Computed values

* PbB6 in Pm-3m: G₀W₀@HSE06 with spin-orbit coupling signed inversion gap at the G0W0 level (negative when bands are inverted) 2.07 eV, G₀W₀ margin of the topological class 2.07 eV
* CaGe₂S₂ in P3̄m1, trigonal: G₀W₀@HSE06 with spin-orbit coupling signed inversion gap at the G0W0 level (negative when bands are inverted) 0.58 eV, G₀W₀ margin of the topological class 0.58 eV